DFT results

compound & case & functional & remark & result \\
\hline
(001)-oriented ferroelectric BaTiO$_{3}$ film (P4mm) sandwiched between short-circuited VN(001) electrodes & 17 cation planes thick, ending in TiO2, rock-salt VN strained to fit the film, abrupt single-domain model, planes counted from the interface that the polarization points away from & r2SCAN+rVV10 & not checked against measurements & polar cation–anion offset (out of plane, cation plane no. 13) 0.12 Å; polar cation–anion offset (out of plane, cation plane no. 14) 0.09 Å; polar cation–anion offset (out of plane, cation plane no. 15) 0.09 Å; polar cation–anion offset (out of plane, cation plane no. 16) 0.08 Å; polar cation–anion offset (out of plane, cation plane no. 17) 0.03 Å \\
shorted ferroelectric capacitor with P4mm BaTiO$_{3}$(001) meeting the terminal Ru plane of RuAl(001) at both interfaces & 17 cation layers, BaO-terminated, CsCl-type RuAl strained to match the film, abrupt interfaces, single domain, layers numbered from the interface the polarization points away from & r2SCAN+rVV10 & not checked against measurements; the electrode is strained by up to 5.9% & polar cation–anion offset (out of plane, cation plane no. 13) 0.10 Å; polar cation–anion offset (out of plane, cation plane no. 14) 0.12 Å; polar cation–anion offset (out of plane, cation plane no. 15) 0.09 Å; polar cation–anion offset (out of plane, cation plane no. 16) 0.12 Å; polar cation–anion offset (out of plane, cation plane no. 17) -0.04 Å \\
P4mm PbZr$_{0.5}$Ti$_{0.5}$O$_{3}$(001) ferroelectric capacitor with VO$_{2}$-terminated SrVO$_{3}$(001) top and bottom electrodes in short circuit & 17 cation planes thick, ending in PbO, ordered alloy, cubic perovskite SrVO3 strained to fit the film, abrupt single-domain model, planes counted from the interface that the polarization points away from & r2SCAN+rVV10 & not checked against measurements & polar cation–anion offset (out of plane, cation plane no. 13) 0.42 Å; polar cation–anion offset (out of plane, cation plane no. 14) 0.32 Å; polar cation–anion offset (out of plane, cation plane no. 15) 0.42 Å; polar cation–anion offset (out of plane, cation plane no. 16) 0.31 Å; polar cation–anion offset (out of plane, cation plane no. 17) 0.40 Å \\
tetragonal KNbO$_{3}$(001) thin film (space group P4mm) with aluminum (001) top and bottom electrodes shorted together & 16 cation planes thick, ending in NbO2 below and KO above, fcc Al strained to fit the film, abrupt single-domain model, polarized away from the top interface, planes counted from the interface that the polarization points away from & r2SCAN+rVV10 & not checked against measurements; an electrode reconstructed & polar cation–anion offset (out of plane, cation plane no. 13) 0.06 Å; polar cation–anion offset (out of plane, cation plane no. 14) 0.04 Å; polar cation–anion offset (out of plane, cation plane no. 15) 0.00 Å; polar cation–anion offset (out of plane, cation plane no. 16) -0.06 Å \\
tetragonal BaTiO$_{3}$(001) thin film (space group P4mm) with platinum (001) top and bottom electrodes shorted together & 17 cation planes thick, ending in BaO, at -1% biaxial strain, fcc Pt strained to fit the film, abrupt single-domain model, planes counted from the interface that the polarization points away from & r2SCAN+rVV10 & not checked against measurements & polar cation–anion offset (out of plane, cation plane no. 13) 0.18 Å; polar cation–anion offset (out of plane, cation plane no. 14) 0.18 Å; polar cation–anion offset (out of plane, cation plane no. 15) 0.19 Å; polar cation–anion offset (out of plane, cation plane no. 16) 0.17 Å; polar cation–anion offset (out of plane, cation plane no. 17) 0.23 Å \\
P4mm BaTiO$_{3}$(001) ferroelectric capacitor with RuO$_{2}$-terminated SrRuO$_{3}$(001) top and bottom electrodes in short circuit & 17 cation planes thick, ending in BaO, cubic perovskite SrRuO3 strained to fit the film, abrupt single-domain model, with Sr in place of all the outermost cations at its top interface, polarized toward the top interface, planes counted from the interface that the polarization points away from & r2SCAN+rVV10 & not checked against measurements & polar cation–anion offset (out of plane, cation plane no. 13) 0.07 Å; polar cation–anion offset (out of plane, cation plane no. 14) 0.09 Å; polar cation–anion offset (out of plane, cation plane no. 15) 0.07 Å; polar cation–anion offset (out of plane, cation plane no. 16) 0.05 Å; polar cation–anion offset (out of plane, cation plane no. 17) 0.07 Å \\
tetragonal BaTiO$_{3}$(001) thin film (space group P4mm) with aluminum (001) top and bottom electrodes shorted together & 17 cation planes thick, ending in TiO2, fcc Al strained to fit the film, abrupt single-domain model, planes counted from the interface that the polarization points away from & r2SCAN+rVV10 & not checked against measurements & polar cation–anion offset (out of plane, cation plane no. 13) 0.08 Å; polar cation–anion offset (out of plane, cation plane no. 14) 0.04 Å; polar cation–anion offset (out of plane, cation plane no. 15) 0.02 Å; polar cation–anion offset (out of plane, cation plane no. 16) -0.02 Å; polar cation–anion offset (out of plane, cation plane no. 17) -0.11 Å \\
tetragonal BaTiO$_{3}$(001) thin film (space group P4mm) with rhodium (001) top and bottom electrodes shorted together & 17 cation planes thick, ending in BaO, fcc Rh strained to fit the film, abrupt single-domain model, planes counted from the interface that the polarization points away from & r2SCAN+rVV10 & not checked against measurements & polar cation–anion offset (out of plane, cation plane no. 13) 0.15 Å; polar cation–anion offset (out of plane, cation plane no. 14) 0.15 Å; polar cation–anion offset (out of plane, cation plane no. 15) 0.15 Å; polar cation–anion offset (out of plane, cation plane no. 16) 0.15 Å; polar cation–anion offset (out of plane, cation plane no. 17) 0.16 Å \\